Simulation summary

HfO2 in Pca21, interstitial N by HSE06 (remark: further charges may be stable) => transition level above valence band (-1/-3) 3.67 eV, transition level below conduction band (-1/-3) 2.41 eV
Ni5GeS2 in I4/mmm by r²SCAN+rVV10 => exfoliation energy 30.1 meV/Å², exfoliation energy 47 meV/atom, layer states at Fermi level 0.39 per eV per atom, layer work function 5.30 eV, layer thickness between outermost nuclei 6.12 Å
bixbyite In2O3 in Ia-3, Mg on In's site next to interstitial F by HSE06 (remark: Mg_In–F_i can rearrange into a lower defect) => net spin moment (charge -1) 1 μB, net spin moment (charge -2) 0 μB
InGaZnO4 in P2/m, defect pair of a gallium-on-zinc antisite and hafnium replacing indium, alloy in an ordered configuration by HSE06 => binding energy (positive if they attract) (Ga_Zn(+1) + Hf_In(+1) → Ga_Zn–Hf_In(+2)) -0.23 eV
cubic Laves phase ScCo2(110) surface, half a plane of Co termination above ScCo by r²SCAN => work function 3.89 eV
YRhSn(10-10) surface in P-62m, half a plane of YRhSn termination above Sn by r²SCAN => work function 3.79 eV
AgIrF6(10-14) surface in R-3, F termination above F, from the bulk band edges by HSE06 => electron affinity 7.44 eV
D019 WCo3, hafnium dissolved at low concentration by r²SCAN (remark: it replaces W; with a chemical potential of 0.0 eV for the replaced atom) => heat of solution from its element -0.63 eV